Calculated properties

When the oxidative addition reaction Ru(CH₂CHCH₂)₂ + CH₄ → RuH(CH₂CHCH₂)₂(CH₃) in the gas phase is calculated with ωB97X-D3(BJ), the Ru Hirshfeld charge (first reactant) is 0.36 e, the C–H interatomic distance for the bond undergoing reaction in the second reactant is 1.10 Å, the Mayer bond index for the C-H bond that reacts in the second reactant is 1.00 and the Hirshfeld (stockholder) charge of carbon in the second reactant is -0.17 e. We ran ωB97X-D3(BJ) on the gas-phase oxidative addition RuCl2(CO)2 + CH4 → RuH(CH3)Cl2(CO)2 and found that its Ru Hirshfeld charge (first reactant) is 0.47 e, its C–H interatomic distance for the bond undergoing reaction in the second reactant is 1.10 Å, its Mayer bond index for the C-H bond that reacts in the second reactant is 1.00 and its Hirshfeld (stockholder) charge of carbon in the second reactant is -0.17 e.